We ran r²SCAN on Ba2InRhO6 (Fm-3m) and found that its unscreened Drude plasma energy is 1.06 eV, its lowest plasmon energy is 0.71 eV, its extent of the optically clear region above the plasmon energy is 0.39 eV, its total solar absorptance of an opaque surface is 78 %, its visible light transmittance of a 10 nm film is 69 % and its absorptive part ε_2 of the interband dielectric function averaged from 800 to 2500 nm is 1.7.

When C12H6N4O2S (P-1) is calculated with r²SCAN+rVV10 shifted to the HSE06 gap, the refractive index at 589 nm in a direction 47° from the a axis is 1.64, the refractive index at 42° from [001] at a wavelength of 589 nm is 2.20 and the refractive index at 589 nm in a direction 43° from the a axis is 2.46.

We ran r²SCAN+rVV10 on Rb3SeF (Pm-3m) and found that its number of 4p electrons per rubidium atom in filled states is 6.0, its normalized first moment of the occupied Rb 4p projected density of states about the VBM is -11.07 eV, its number of 4p electrons per selenium atom in filled states is 5.4, its normalized first moment of the occupied Se 4p projected density of states about the VBM is -0.40 eV, its number of 2p electrons per fluorine atom in filled states is 5.9 and its normalized first moment of the occupied F 2p projected density of states about the VBM is -4.33 eV.

When praseodymium oxide iodide (PrOI) (P4/nmm) is calculated with r²SCAN+rVV10, the average Pr Bader charge is 2.12 e, the average O Bader charge is -1.40 e and the average I Bader charge is -0.72 e.

When Zr2Ni6Rh (C2/m) is calculated with r²SCAN, the plasma frequency ω_p is 3.33 eV, the root-mean-square Fermi velocity is 2.51 ×10⁵ m/s, the product of electrical resistivity ρ and carrier mean free path λ is 12.3 ×10⁻¹⁶ Ω m², the lowest free-carrier plasma energy is 3.09 eV, the largest principal plasma frequency is 3.64 eV and the best-axis ρλ is 10.1 ×10⁻¹⁶ Ω m².

We ran r²SCAN+rVV10 on C8H6Cl2O2 (P-1) and found that its CBM effective mass is 3.10 m_e.

We ran r²SCAN on Ce2OsRhAs2O2 (P-4m2) and found that its number of 5d electrons per cerium atom in filled states is 1.4, its cerium 5d band centre (filled states only, Fermi level at zero) is -4.67 eV, its number of 4f electrons per cerium atom in filled states is 1.1, its cerium 4f band centre (filled states only, Fermi level at zero) is -1.03 eV, its number of 5d electrons per osmium atom in filled states is 7.0 and its osmium 5d band centre (filled states only, Fermi level at zero) is -3.03 eV.

When ordered HfSe1.5S1.5 (Pm) is calculated with r²SCAN+rVV10, the valence band DOS mass is 1.2 m_e, the N_V (300 K) is 3.2e+19 per cm³ and the energy offset between the first and second valence bands is 0.21 eV.

When C13H15BrF4N2 (Cc) is calculated with r²SCAN+rVV10, the average Bader volume of C is 8.1 Å3, the average Bader volume of H is 5.9 Å3, the average Bader volume of N is 9.4 Å3, the average Bader volume of Br is 39.7 Å3 and the average Bader volume of F is 15.7 Å3.

We ran r²SCAN+rVV10 on YScSe3 (C2/m) and found that its Sc–Se nearest-neighbor distance is 2.70 Å and its Y–Se nearest-neighbor distance is 2.82 Å.

When Co2PuBr8 (C2/m) is calculated with r²SCAN+U+rVV10, the largest sphere-integrated spin magnetisation is 4.09 Bohr magnetons.

We ran r²SCAN+rVV10 on Ba8Bi3PBr4 (R-3m) and found that its EFG tensor eigenvalue V_zz for Bi is 12.4 ×10²¹ V/m², its EFG asymmetry parameter η at the Bi site is 0.30, its Bi NQCC (absolute value) is 126 MHz, its highest Bi NQR frequency is 20.9 MHz, its EFG tensor eigenvalue V_zz for P is 1.53 ×10²¹ V/m² and its EFG asymmetry parameter η at the P site is 0.00.